{"compound": "Nb2CSe2", "space_group": "P-3m1", "system": "sheet, 2 layers", "method": "DFT (LDA)", "calculated energy gap [eV]": 0.00}
{"compound": "(11-20) double perovskite La2FeCoO6 surface", "space_group": "No. 148", "system": "10.9 Å film", "method": "DFT-HSE06", "total magnetic moment per atom [μ_B/atom]": 0.60}